{"formula": "Sc4InAl3N8", "sg": "R3m", "xc": "MACE-MPA-0 (machine-learned potential)", "bulk modulus B [GPa]": 215}
{"formula": "magnesium gallium oxide (MgGa5O8)", "sg": "F-43m", "xc": "GFN1-xTB (tight binding)", "bulk modulus B [GPa]": 112}
{"formula": "Cd3Zn3Te2S2Se2", "sg": "Cm", "xc": "DFT (PBEsol)", "bulk modulus B [GPa]": 54}
{"formula": "Rb4NaAgLi2Te4", "sg": "I-42m", "xc": "DFT (PBEsol)", "bulk modulus B [GPa]": 20}
{"formula": "W3Se5S", "sg": "Cm", "xc": "MACE-MPA-0+D3(BJ) (machine-learned potential)", "bulk modulus B [GPa]": 67}
{"formula": "potassium gold bromide (K2AuBr4)", "sg": "P4/mmm", "xc": "DFT (PBEsol)", "bulk modulus B [GPa]": 13}
{"formula": "Sc-Ru-Al compound Sc5RuAl4", "sg": "P4/mmm", "xc": "DFT (PBEsol)", "bulk modulus B [GPa]": 94}
{"formula": "Pb2CdSeTe2", "sg": "P3m1", "xc": "PET-MAD-S 1.6 (machine-learned potential)", "bulk modulus B [GPa]": 42}
{"formula": "Zn6SSe2Te3", "sg": "P3m1", "xc": "MACE-MPA-0 (machine-learned potential)", "bulk modulus B [GPa]": 48}
{"formula": "InAlS2Se", "sg": "Cmc21", "xc": "PET-OMAD-S+D3(BJ) (machine-learned potential)", "bulk modulus B [GPa]": 36}
{"formula": "barium copper germanide (BaCuGe3)", "sg": "Fmm2", "xc": "DFT (PBEsol)", "bulk modulus B [GPa]": 70}
{"formula": "zirconium sulfide (Zr2S)", "sg": "P-3m1", "xc": "DFT (PBEsol)", "bulk modulus B [GPa]": 128}
{"formula": "LaYbSe2S", "sg": "Cmc21", "xc": "r2SCAN meta-GGA", "bulk modulus B [GPa]": 69}
{"formula": "Zr2Pt2AlBi", "sg": "I-42d", "xc": "PET-MAD-S 1.6 (machine-learned potential)", "bulk modulus B [GPa]": 131}
{"formula": "rutile titania", "sg": "P42/mnm", "lab value": "bulk modulus = 216 GPa (rutile)", "xc": "MACE-MPA-0 (machine-learned potential)", "bulk modulus B [GPa]": 199}
{"formula": "dicesium pentafluoroaluminate", "sg": "P4/mmm", "xc": "r2SCAN meta-GGA", "bulk modulus B [GPa]": 29}